Computed values

## a free-standing (100) film of 6 cation layers cut from polar orthorhombic (Pca21) HfO2, polar axis c, with 2 H2O taken up on each face per 25 Å² cell
r2SCAN+rVV10 results
remark: not checked against measurements
average bond length in cation layer 1 from the surface (averaged over both surfaces): 2.126 Å
average bond length in cation layer 2 from the surface (averaged over both surfaces): 2.128 Å
average bond length in cation layer 3 from the surface (averaged over both surfaces): 2.129 Å

## isolated slab with 8 metal-atom layers built from bulk P42/nmc ZrO2 in the (101) orientation, indexed on a 3.6 × 3.6 × 5.2 Å cell, with 4 H2O taken up on each face per 45 Å² cell
r2SCAN+rVV10 results
remark: not checked against measurements
average bond length in cation layer 1 from the surface (averaged over both surfaces): 2.131 Å
average bond length in cation layer 2 from the surface (averaged over both surfaces): 2.153 Å
average bond length in cation layer 3 from the surface (averaged over both surfaces): 2.154 Å
average bond length in cation layer 4 from the surface (averaged over both surfaces): 2.155 Å